Formula	System	Method	Remark	Anisotropic ¹⁸⁷Re hyperfine constant b (A∥ = a + 2b) [MHz]
ZnO	Re dopant on a Zn site (ReZn), charge +3, spin 1, about C3v symmetry, nucleus: Re with 5 O at 1.86 to 2.10 Å, part of the defect and with the most spin	DD-PBE0 on HSE06 geometries	transition-metal guests' couplings missed their lab check; the orbital term is left out, and may be large	114